Calculated properties

ordered Zr$_{0.5}$Ti$_{0.5}$N [#164], $\mathrm{Zr_{Ti}}$ (q = 0) defect (site 2 of 2), supercell of 48 atoms / HSE06 hybrid DFT / DOS within ~0.4 eV of E$_{F}$: 0.299 states/eV per atom
B11 TiAu [#129] / HSE12s / DOS within ~0.4 eV of E$_{F}$: 0.394 states/eV per atom
NbNi5 [F-43m], neutral Ni-on-Nb antisite, 24-atom cell / DFT (PBEsol) / DOS within ~0.4 eV of E$_{F}$: 1.307 states/eV per atom / spin polarization near E$_{F}$: -4.56 % / net magnetic moment of the simulation cell (spin only): 0.988 μB / largest atomic spin magnetic moment: 0.309 μB
In$_{5}$GeSe$_{3}$S [#8] / BEEF-vdW / DOS within ~0.4 eV of E$_{F}$: 0.269 states/eV per atom
A15 V3Ge [Pm-3n] / HISS / DOS within ~0.4 eV of E$_{F}$: 0.767 states/eV per atom
Sr2Pt5Ag5 [Pmmm], Cu substituting for Ag (12-fold site), 1 in 10 / SOGGA / DOS within ~0.4 eV of E$_{F}$: 0.418 states/eV per atom
LaIrPd [#74] / DFT-LDA / DOS within ~0.4 eV of E$_{F}$: 0.687 states/eV per atom
Sc$_{4}$Ir$_{2}$CuAgAl$_{8}$ [#8] / rMS-RPBEl / DOS within ~0.4 eV of E$_{F}$: 0.423 states/eV per atom